First-principles data

decomposition of surface-bound CH$_{3}$O to surface-bound HCHO and hydrogen adatom on Ir(111) by harmonic transition-state theory on optB88-vdW//rev-vdW-DF2 (remark: the same calculation in rev-vdW-DF2 missed its lab check on barriers) → log10 of the forward rate constant in s⁻¹ at 200 °C 10.7, log10 of the forward rate constant in s⁻¹ at 300 °C 11.0, log10 of the forward rate constant in s⁻¹ at 400 °C 11.3, base-10 logarithm of the per-site reverse rate constant in s⁻¹ at 300 °C and unit coverages 8.1
Si$_{3}$H$_{8}$(ads) → SiH$_{3}$SiH$_{2}$SiH$_{2}$(ads) + H(ads) on TiSi$_{2}$(111) (C54 phase, Si termination, Cl precoverage 10.3 nm⁻²), lateral cell area: 1.36 nm² by harmonic transition-state theory on optB88-vdW//rev-vdW-DF2 (remark: the same calculation in rev-vdW-DF2 missed its lab check on clean surfaces' barriers; the surface itself rearranges; the layer rearranges into a lower form than its reference; an adsorbed state may be short-lived; it may split as it lands; the layer has a lower arrangement that the search missed; counts from the reactant's rearranged layer; the top may be too high, as its layer is in a higher form than the reactant's; may include a further rebuilding of the surface) → log10 of the forward rate constant in s⁻¹ at 200 °C -10.5, log10 of the forward rate constant in s⁻¹ at 300 °C -6.6, log10 of the forward rate constant in s⁻¹ at 400 °C -3.8